compound; space group; system; method; calculated bandgap [eV]; measured
BiMnSe3; P2_1/m; (010)-oriented surface, 5.5 Å thick film; PBEsol+DMFT; 0.00; -
Hf2Ni2Zn3; C2/m; (001)-oriented surface, 11.6 Å thick film; HISS+SOC; 0.00; -
AsAuSr; I4_1md; (110)-oriented surface, 7.7 Å thick film; r2SCAN meta-GGA; 0.46; -
Fr2I6Th; P-3m1; (10-10)-oriented surface, 7.3 Å thick film; HSE06 hybrid DFT; 4.19; -
CsUAuSe3; Cmcm; (110) surface, 8.0 Å film; r2SCAN meta-GGA; 0.69; -
In4Al4As5PSb2; P1; -; HSE06 hybrid DFT; 0.84; -
Ge3NbTa4; I4/mcm; -; DFT (PBEsol); 0.00; -
C2Hf2NZr; P-3m1; (11-20)-oriented surface, 9.8 Å thick film; r2SCAN+SOC; 0.00; -
CP2Sc4; Pbam; (010)-oriented surface, 5.2 Å thick film; HSE06 hybrid DFT; 0.00; -
Mg2S5Zn3; C2; -; r2SCANh; 3.87; -
NbCoGe; F-43m; (110) surface, 10.0 Å film; HSE06 hybrid DFT; 0.31; -
CaIn4Ni; Cmcm; (110)-oriented surface, 8.5 Å thick film; DFT-LDA; 0.00; -
Nb2PdS4; P-1; -; WC; 0.00; -
GeSi; P4_122; (001)-oriented surface, H-terminated 9.7 Å slab; HSE06 hybrid DFT; 1.92; Si0.5Ge0.5 (alloy, amorphous): optical gap = 1.43 eV (film, hydrogenated a-Si,Ge:H, about 50 at.% Ge, magnetron sputtered, Tauc plot)
Co2Ni4Pd3; C2/m; (001)-oriented surface, 22.0 Å thick film; r2SCAN meta-GGA; 0.00; -
Ti5Zn2Al; I4/mmm; (100) surface, 7.9 Å film; HSE06 hybrid DFT; 0.00; -